formula & symmetry & system & theory & result \\
\hline
monoclinic WNi$_4$ & C2/m & - & PBEsol+DMFT & largest persistent d-electron local moment in the paramagnet 0.341 μB; maximum instantaneous local moment of a d shell 1.057 μB; effective mass enhancement 2.069 \\
trigonal SrRuNiO$_6$ & P312 & Mn incorporated on the Ru sublattice, 12.5% Mn doping & PBEsol+DMFT & largest persistent d-electron local moment in the paramagnet 2.694 μB; maximum instantaneous local moment of a d shell 2.969 μB \\
tetragonal FeCo$_2$Ga$_4$ & I4/mmm & neutral Co antisite on the Fe site, supercell size: 28 atoms & PBEsol+DMFT & largest persistent d-electron local moment in the paramagnet 0.516 μB; maximum instantaneous local moment of a d shell 1.796 μB \\
ZrRuI6 & P31m & neutral Ru interstitial, 24-atom cell & PBEsol+DMFT & largest persistent d-electron local moment in the paramagnet 0.348 μB; maximum instantaneous local moment of a d shell 1.509 μB \\